Calculated properties

* Hg2STe (space group No. 160): r2SCAN+D3(BJ) (remark: doubtful: it includes the strain energy of another functional's geometry) energy of formation -0.16 eV per atom
* InAlSeTe (space group No. 6): DFT (LDA) (remark: doubtful: it includes the strain energy of another functional's geometry) energy of formation -0.43 eV per atom
* Ga4AlP5 (space group No. 160): DFT (LDA) energy of formation -0.45 eV per atom
* PdPt3Ge2Si2 (space group No. 9): DFT-PBE energy of formation -0.56 eV per atom
* MgInAl10 (space group C2/m): MACE-MPA-0 (machine-learned potential) energy of formation 0.06 eV per atom
* CdHgTe2 (space group No. 156): DFT-PBE energy of formation -0.32 eV per atom
* L12 AgPt3: DFT-PBEsol energy of formation 0.03 eV per atom
* orthorhombic palladium monogermanide: DFT-PBEsol energy of formation -0.52 eV per atom
* Ag4AuCuSn6 (space group No. 148): DFT-PBEsol energy of formation -0.04 eV per atom
* CaCu2O2 (space group No. 141): TPSS (remark: doubtful: it includes the strain energy of another functional's geometry) energy of formation -1.38 eV per atom
* InAlSbBi (space group No. 160): DFT-PBE energy of formation -0.04 eV per atom
* Ti3Nb3Al2C4 (space group No. 156): DFT-r2SCAN energy of formation -0.82 eV per atom